Computed values

| crystal | symmetry | system | theory | remark | result |
|---|---|---|---|---|---|
| ordered In0.25Al0.75As | P-43m, #215 | gallium atom occupying an indium lattice site (GaIn), an ordered alloy, with the pure elements as reservoirs | HSE06 | not checked against measurements | formation energy with Fermi level in mid gap -0.28 eV; most stable charge with Fermi level in mid gap 0.00 e; formation energy with Fermi level at valence band top (charge 0) -0.28 eV |
| ScAl7N8 | Cm | Au on Sc's site, an ordered alloy, with the pure elements as reservoirs | r²SCAN with HSE06 band edges | not checked against measurements | formation energy with Fermi level in mid gap 8.26 eV; most stable charge with Fermi level in mid gap -1 e |
| rock salt PbSe | - | niobium atom occupying a lead lattice site (NbPb), with the pure elements as reservoirs | r²SCAN+rVV10 with HSE06 band edges | not checked against measurements | formation energy with Fermi level in mid gap 0.20 eV; most stable charge with Fermi level in mid gap 3 e |
| Aurivillius-phase Ta2Bi2SrO9 | Cmc2_1, #36 | iron atom occupying a tantalum lattice site (FeTa), with the pure elements as reservoirs | rev-vdW-DF2 with HSE06 band edges | not checked against measurements | formation energy with Fermi level in mid gap 7.28 eV; most stable charge with Fermi level in mid gap -1 e |
| ordered Hf0.5Zr0.5O2 | P-1, #2 | strontium atom occupying a zirconium lattice site (SrZr), an ordered alloy, with the pure elements as reservoirs | rev-vdW-DF2 with HSE06 band edges | not checked against measurements | formation energy with Fermi level in mid gap 4.33 eV; most stable charge with Fermi level in mid gap -2 e |
| B-Nb2O5 | - | interstitial argon atom (Ar_i), with the pure elements as reservoirs | rev-vdW-DF2 with HSE06 band edges | a lower state may be missing; not checked against measurements | formation energy with Fermi level in mid gap 4.40 eV; most stable charge with Fermi level in mid gap 0.00 e |
| ordered Ga0.75Al0.25P | P-43m, #215 | gadolinium atom occupying an aluminum lattice site (GdAl), an ordered alloy, with the pure elements as reservoirs | r²SCAN with HSE06 band edges | not converged with the cell's size; the guest's 4f shell is frozen; not checked against measurements | formation energy with Fermi level in mid gap 0.48 eV; most stable charge with Fermi level in mid gap 0.00 e |
| ordered Ga0.5Al0.5Sb | P-4m2, #115 | interstitial palladium atom (Pd_i), an ordered alloy, with the pure elements as reservoirs | r²SCAN+rVV10 with HSE06 band edges | a lower state may be missing; not checked against measurements | formation energy with Fermi level in mid gap 0.36 eV; most stable charge with Fermi level in mid gap 0.00 e |
| BiSbTe3 | P2/m | interstitial Pt, an ordered alloy, with the pure elements as reservoirs | r²SCAN+rVV10 with HSE06 band edges | an unsure finite-size correction; a lower state may be missing; not checked against measurements | formation energy with Fermi level in mid gap 0.57 eV; most stable charge with Fermi level in mid gap 0.00 e |
| zinc-blende ZnS | F-43m | interstitial P, with the pure elements as reservoirs | rev-vdW-DF2 with HSE06 band edges | a lower state may be missing; not checked against measurements | formation energy with Fermi level in mid gap 3.73 eV; most stable charge with Fermi level in mid gap 0.00 e |
| rhombohedral Bi2Se3 | R-3m | Hf on Bi's site, with the pure elements as reservoirs | rev-vdW-DF2 with HSE06 band edges | not checked against measurements | formation energy with Fermi level in mid gap -2.68 eV; most stable charge with Fermi level in mid gap 1 e |
| ferroelectric NbLiO3 | - | potassium atom occupying a lithium lattice site (KLi), with the pure elements as reservoirs | HSE06 | not checked against measurements | formation energy with Fermi level in mid gap 2.13 eV; most stable charge with Fermi level in mid gap 0.00 e; formation energy with Fermi level at valence band top (charge +4) -3.23 eV; formation energy with Fermi level at valence band top (charge 0) 2.13 eV |
| InAl3P4 | P-43m | Mn on Al's site, an ordered alloy, with the pure elements as reservoirs | rev-vdW-DF2 with HSE06 band edges | not checked against measurements | formation energy with Fermi level in mid gap 1.69 eV; most stable charge with Fermi level in mid gap -1 e |
| ordered GeSe0.25S0.75 | P-1, #2 | nickel atom occupying a germanium lattice site (NiGe), an ordered alloy, on the 2i site with 3 S neighbours at a mean 2.44 Å, with the pure elements as reservoirs | r²SCAN+rVV10 with HSE06 band edges | not checked against measurements | formation energy with Fermi level in mid gap 0.30 eV; most stable charge with Fermi level in mid gap -1 e |
| zircon (ZrSiO4) | - | erbium atom occupying a silicon lattice site (ErSi), with the pure elements as reservoirs | r²SCAN with HSE06 band edges | not converged with the cell's size; the guest's 4f shell is frozen; not checked against measurements | formation energy with Fermi level in mid gap 2.95 eV; most stable charge with Fermi level in mid gap -1 e |
| 3R-MoS2 | R3m, #160 | lead atom occupying a molybdenum lattice site (PbMo), with the pure elements as reservoirs | rev-vdW-DF2 with HSE06 band edges | not checked against measurements | formation energy with Fermi level in mid gap 6.40 eV; most stable charge with Fermi level in mid gap -1 e |
| ordered ZnSe0.25S0.75 | P-43m, #215 | rhodium atom occupying a zinc lattice site (RhZn), an ordered alloy, in the growth that favours it most, with chemical potentials relative to the elements of -0.14 eV for Rh and -0.94 eV for Zn | r²SCAN with HSE06 band edges | not checked against measurements | formation energy with Fermi level in mid gap 1.72 eV |
| CaF2 | Fm-3m, #225 | interstitial potassium atom (K_i), with the pure elements as reservoirs | rev-vdW-DF2 with HSE06 band edges | a lower state may be missing; not checked against measurements | formation energy with Fermi level in mid gap 0.49 eV; most stable charge with Fermi level in mid gap 1 e |
| zinc blende InSb | F-43m, #216 | potassium atom occupying an indium lattice site (KIn), with the pure elements as reservoirs | r²SCAN+rVV10 with HSE06 band edges | an unsure finite-size correction; not converged with the cell's size; not checked against measurements | formation energy with Fermi level in mid gap 1.65 eV; most stable charge with Fermi level in mid gap 0.00 e |
| rhombohedral YOF | R-3m, #166 | iridium atom occupying an yttrium lattice site (IrY), with the pure elements as reservoirs | r²SCAN with HSE06 band edges | not checked against measurements | formation energy with Fermi level in mid gap 10.86 eV; most stable charge with Fermi level in mid gap -1 e |
| ordered AlSb0.125As0.875 | F-43m, #216 | phosphorus atom occupying an arsenic lattice site (PAs), an ordered alloy, on the 24g site with 4 Al neighbours at a mean 2.47 Å, with the pure elements as reservoirs | HSE06 | not checked against measurements | formation energy with Fermi level in mid gap -0.16 eV; most stable charge with Fermi level in mid gap 0.00 e; formation energy with Fermi level at valence band top (charge 0) -0.16 eV |
| rock salt PbS | - | bismuth atom occupying a lead lattice site (BiPb), with the pure elements as reservoirs | HSE06 | not checked against measurements | formation energy with Fermi level in mid gap 0.56 eV; most stable charge with Fermi level in mid gap 1 e; formation energy with Fermi level at valence band top (charge +1) 0.15 eV |
| ordered Mg0.5Zn0.5Se | P-4m2, #115 | interstitial fluorine atom (F_i), an ordered alloy, with the pure elements as reservoirs | rev-vdW-DF2 with HSE06 band edges | a lower state may be missing; not checked against measurements | formation energy with Fermi level in mid gap -2.98 eV; most stable charge with Fermi level in mid gap -1 e |
| ferroelectric orthorhombic ZrO2 | - | zinc atom occupying a zirconium lattice site (ZnZr), with the pure elements as reservoirs | r²SCAN with HSE06 band edges | not checked against measurements | formation energy with Fermi level in mid gap 7.31 eV; most stable charge with Fermi level in mid gap -2 e |
| YAG (Y3Al5O12) | Ia-3d | Ir on Al's site, on the 16a site with 6 O neighbours at a mean 1.92 Å, with the pure elements as reservoirs | r²SCAN with HSE06 band edges | not checked against measurements | formation energy with Fermi level in mid gap 7.35 eV; most stable charge with Fermi level in mid gap 0.00 e |
| ordered Ga0.25Al0.75P | P-43m, #215 | interstitial palladium atom (Pd_i), an ordered alloy, with the pure elements as reservoirs | rev-vdW-DF2 with HSE06 band edges | a lower state may be missing; not checked against measurements | formation energy with Fermi level in mid gap 0.86 eV; most stable charge with Fermi level in mid gap 0.00 e |
| MgZnO2 | Pmc21 | interstitial Si, an ordered alloy, with the pure elements as reservoirs | rev-vdW-DF2 with HSE06 band edges | a lower state may be missing; an unsure finite-size correction; not checked against measurements | formation energy with Fermi level in mid gap -0.34 eV; most stable charge with Fermi level in mid gap 4 e |
| Al4Sb3As | P-43m | interstitial Cr, an ordered alloy, with the pure elements as reservoirs | rev-vdW-DF2 with HSE06 band edges | a lower state may be missing; not checked against measurements | formation energy with Fermi level in mid gap 1.88 eV; most stable charge with Fermi level in mid gap 1 e |
| cubic ZnTe | - | interstitial arsenic atom (As_i), with the pure elements as reservoirs | HSE06 | a lower state may be missing; not checked against measurements | formation energy with Fermi level in mid gap 3.29 eV; most stable charge with Fermi level in mid gap -1 e; formation energy with Fermi level at valence band top (charge +1) 2.25 eV; formation energy with Fermi level at valence band top (charge -1) 4.45 eV |
| Al2MgO4 spinel | Fd-3m, #227 | zirconium atom occupying a magnesium lattice site (ZrMg), with the pure elements as reservoirs | HSE06 | a hybrid suits this metal reservoir poorly; not checked against measurements | formation energy with Fermi level in mid gap 0.16 eV; most stable charge with Fermi level in mid gap 2 e; formation energy with Fermi level at valence band top (charge +2) -7.03 eV; formation energy with Fermi level at valence band top (charge +1) -1.77 eV; formation energy with Fermi level at valence band top (charge 0) 4.72 eV |
| cubic TiSrO3 | - | iridium atom occupying a strontium lattice site (IrSr), with the pure elements as reservoirs | rev-vdW-DF2 with HSE06 band edges | not checked against measurements | formation energy with Fermi level in mid gap 8.12 eV; most stable charge with Fermi level in mid gap 1 e |
| cubic La2O3 | Ia-3, #206 | magnesium atom occupying a lanthanum lattice site (MgLa), on the 8a site with 6 O neighbours at a mean 2.45 Å, with the pure elements as reservoirs | HSE06 | a hybrid suits this metal reservoir poorly; not checked against measurements | formation energy with Fermi level in mid gap 4.50 eV; most stable charge with Fermi level in mid gap -1 e; formation energy with Fermi level at valence band top (charge +2) 3.53 eV; formation energy with Fermi level at valence band top (charge +1) 4.36 eV; formation energy with Fermi level at valence band top (charge -1) 6.97 eV |